formula	space group	system	method	quadrupole coupling eQVzz/h of ⁶⁹Ga [MHz]	net spin on the atom (in its Voronoi cell) [electrons]
wurtzite GaN	No. 186	defect pair of manganese at the gallium position and boron at the gallium position, charge 0, spin 2, about C1 symmetry, nucleus: Ga with 4 N at 1.92 to 1.95 Å, 3.2 Å from the atom with the most spin	r²SCAN on HSE06 geometries	1.14	0.010